Computed values

According to r²SCAN, In<sub>4</sub>NSb<sub>3</sub> [#160] (at 4.5 GPa) has an a-axis lattice constant of 4.241 Å, a cell parameter along the c axis of 42.75 Å, a mass per unit volume of 6.274 g/cm³, a mean nearest-neighbour distance of 2.533 Å, a minimum distance from Sb to its nearest neighbors of 2.701 Å and a maximum first-shell bond length around antimony of 2.785 Å.